Computed values

Formula  Symmetry  Functional  Result
CaOs₄Sb₁₂ skutterudite  -  r2SCAN  spin polarization of the current (negative for minority spin) 0.00 %; lowest intraband plasma frequency over all polarization directions 2.08 eV; largest principal plasma frequency 2.08 eV; bulk resistivity times mean free path, ρ0λ 26.6 10⁻¹⁶ Ω m²; ρ × λ (best axis) 26.6 10⁻¹⁶ Ω m²; ρ0λ along the worst transport axis 26.6 10⁻¹⁶ Ω m²
orthorhombic IrSi  -  r2SCAN  spin polarization of the current (negative for minority spin) 0.00 %; lowest intraband plasma frequency over all polarization directions 1.87 eV; largest principal plasma frequency 5.74 eV; bulk resistivity times mean free path, ρ0λ 16.8 10⁻¹⁶ Ω m²; ρ × λ (best axis) 8.2 10⁻¹⁶ Ω m²; ρ0λ along the worst transport axis 65.0 10⁻¹⁶ Ω m²
NaLi₂Ag₂ intermetallic  P4/mmm  r2SCAN  spin polarization of the current (negative for minority spin) 0.00 %; lowest intraband plasma frequency over all polarization directions 4.76 eV; largest principal plasma frequency 7.47 eV; bulk resistivity times mean free path, ρ0λ 14.9 10⁻¹⁶ Ω m²; ρ × λ (best axis) 9.8 10⁻¹⁶ Ω m²; ρ0λ along the worst transport axis 20.1 10⁻¹⁶ Ω m²
Li₄Ag₄Sn intermetallic  I4/mmm  r2SCAN+rVV10  spin polarization of the current (negative for minority spin) 0.00 %; √⟨v_F²⟩ 8.53 10⁵ m/s; lowest intraband plasma frequency over all polarization directions 5.61 eV; bulk resistivity times mean free path, ρ0λ 14.0 10⁻¹⁶ Ω m²; ρ × λ (best axis) 12.3 10⁻¹⁶ Ω m²; ρ0λ along the worst transport axis 15.1 10⁻¹⁶ Ω m²
tantalum niobium antimonide TaNb₄Sb₂  I4/mmm  r2SCAN+rVV10  spin polarization of the current (negative for minority spin) 0.00 %; √⟨v_F²⟩ 4.63 10⁵ m/s; lowest intraband plasma frequency over all polarization directions 2.96 eV; bulk resistivity times mean free path, ρ0λ 11.8 10⁻¹⁶ Ω m²; ρ × λ (best axis) 9.2 10⁻¹⁶ Ω m²; ρ0λ along the worst transport axis 28.1 10⁻¹⁶ Ω m²
FeB-type MnB  -  r2SCAN  spin polarization of the current (negative for minority spin) -25 %; lowest intraband plasma frequency over all polarization directions 2.76 eV; largest principal plasma frequency 2.77 eV; bulk resistivity times mean free path, ρ0λ 24.0 10⁻¹⁶ Ω m²; ρ × λ (best axis) 23.3 10⁻¹⁶ Ω m²; ρ0λ along the worst transport axis 25.5 10⁻¹⁶ Ω m²
LuNiGa₂ intermetallic  Cmcm  r2SCAN  spin polarization of the current (negative for minority spin) 0.00 %; lowest intraband plasma frequency over all polarization directions 3.45 eV; largest principal plasma frequency 5.06 eV; bulk resistivity times mean free path, ρ0λ 16.5 10⁻¹⁶ Ω m²; ρ × λ (best axis) 11.6 10⁻¹⁶ Ω m²; ρ0λ along the worst transport axis 22.0 10⁻¹⁶ Ω m²
Ag5B3  I4/mcm  r2SCAN  spin polarization of the current (negative for minority spin) 0.00 %; lowest intraband plasma frequency over all polarization directions 2.77 eV; largest principal plasma frequency 3.57 eV; bulk resistivity times mean free path, ρ0λ 27.6 10⁻¹⁶ Ω m²; ρ × λ (best axis) 23.1 10⁻¹⁶ Ω m²; ρ0λ along the worst transport axis 45.1 10⁻¹⁶ Ω m²